Compound  Symmetry  Functional  Remark  Energy of mixing ΔE<sub>mix</sub> (reference states: ScSbO<sub>4</sub> and ScAsO<sub>4</sub>, both in space group P21/c) [meV per atom]
Sc2SbAsO8  P-1  AM05  doubtful: it includes the strain energy of another functional's geometry  6.722